encounter complex of Ga(CH3)3 and (CH3)3CNH2 in the gas-phase protolysis yielding Ga((CH3)3CNH)(CH3)2 and CH4, spin singlet by ωB97X-D3(BJ) -> Ga-C distance (bond that the reaction breaks) 2.00 Å, Ga-C Mayer bond order (bond that the reaction breaks) 1.00, H-N distance (bond that the reaction breaks) 1.02 Å, H-N Mayer bond order (bond that the reaction breaks) 0.96, Ga-N distance (bond that the reaction forms) 2.18 Å, Ga-N Mayer bond order (bond that the reaction forms) 0.37